DFT results

Within r2SCAN+rVV10, an In atom (bonded to 3 Cl, and to 2 O of the surface) of intact adsorbed InCl3 on hydroxyl-terminated α-Al₂O₃(0001) at a bridging OH coverage of 15.3 nm⁻² (adsorbed at an areal density of 0.73/nm²) is found to have a shortest bond length In-Cl of 2.40 Å, a longest bond length In-Cl of 2.44 Å, a shortest bond length In-O (to the surface) of 2.26 Å, a longest bond length In-O (to the surface) of 2.28 Å and a height above the adsorbate-free surface's top heavy atom of 1.8 Å.